Simulation summary

compound  space group  functional  result
MnZnGa4O8  F-43m  PBEsol+DMFT  highest long-lived on-site d-electron moment in the paramagnetic (PM) phase 4.836 μ_B; largest equal-time local magnetic moment of any d shell 4.852 μ_B
Sr2NH  R-3m  PET-MAD-S 1.6 (machine-learned potential)  mean atomic volume 19.8 Å3/atom